DFT results

Calculations on Ga2NP (R3m) (-2.4% uniaxial strain along [0001]) with PBEsol yield a V/N of 15.3 Å^3/atom.

Calculations on ordered In0.5Al1.5O3 (R-3) (50% unlike-species pairs, R-3 ordering) with MACE-MPA-0 (machine-learned potential) yield a B_0 of 206 GPa.

Calculations on ordered In0.2Ga0.8P (I-4m2) with HSE06 yield a calculated energy gap of 2.19 eV.

With PBE+D3, we obtain for CuZnS2 (C2/m) a density of states within about 0.2 eV of the Fermi energy of 0.332 states/eV per atom and a Fermi-surface average of v_F of 5.704 10⁵ m/s.